MoSSe (space group P63mc), sheet, 1 layer | DFT-LDA (remark: doubtful) | conduction-band effective mass 0.53 mₑ
WVN2 (space group P-3m1), (10-10) surface, 4.9 Å film | PET-MAD-S 1.6 (machine-learned potential) | E_surf 2.19 J/m2
bcc In, (001)-oriented surface, 7.4 Å film | DFT (PBEsol) (remark: doubtful: the k-mesh, or the interpolation on it, may be too coarse) | density of states within about 0.2 eV of the Fermi energy 0.346 states/eV per atom
zinc blende HfC, (110)-oriented surface, 7.1 Å film | DFT (PBEsol) | valence band maximum below the vacuum level 3.39 eV
LuAlO3 (space group R3c) | DFT (PBE) | length of lattice vector a 5.235 Å | c-axis lattice parameter 13.04 Å | mass per unit volume 8.049 g/cc | average nearest-neighbour interatomic distance 1.949 Å | shortest interatomic distance 1.890 Å [experiment: LuAlO3 (perovskite, Pnma): density 8.3 g/cm³ (single crystal, Ce-activated)]
orthorhombic InGaAlAs3 (space group Imm2) | RPBE (remark: doubtful: it includes the strain energy of another functional's geometry) | formation enthalpy -0.34 eV/atom
trigonal Mo2SeTe3 (space group P3m1), neutral selenium monovacancy (V_Se), 24-atom cell | HSE06 hybrid DFT | computed widest band gap in the vicinity of the Fermi level 0.238 eV | computed HOMO-LUMO gap 0.238 eV
rhombohedral Cd5S3SeTe (space group R3m), iodine substitutional on tellurium (I_Te), 1 in 4 | PW91 (remark: doubtful: it includes the strain energy of another functional's geometry) | ΔE_sub -0.05 eV
tetragonal SrCa3Pb2Ti2O12 (space group P-4) | DFT (PBEsol) | mean atomic volume 12.6 Å3/atom
hexagonal CaGa2 (space group P6_3/mmc) | PBE+D3(BJ) | density of states within about 0.4 eV of the Fermi energy 0.156 states/eV per atom
CaCd2P2 (space group P-3m1), (11-20) surface, 6.5 Å film | PET-OMAD-S+D3(BJ) (machine-learned potential) | E_surf 1.23 J/m2
In5GaSe6, neutral gallium-on-selenium antisite defect (Ga_Se) (site 5 of 6) in a sheet, 36-atom cell | HSE06 hybrid DFT (remark: doubtful) | electron affinity (EA) 4.87 eV